Calculated properties

| Crystal | Space group | Functional | Remark | ΔEf [eV atom⁻¹] |
|---|---|---|---|---|
| Ge4SSe2Te | C2/m | RPBE | doubtful: it includes the strain energy of another functional's geometry | -0.14 |
| HfNiGeSi | Pm | PET-OMat-S (machine-learned potential) | - | -0.35 |
| O₈Ti₃Zr | C222 | DFT-LDA | doubtful: it includes the strain energy of another functional's geometry | -3.46 |
| Si₂TaTi | P4/mmm | r2SCAN+rVV10 | - | -0.28 |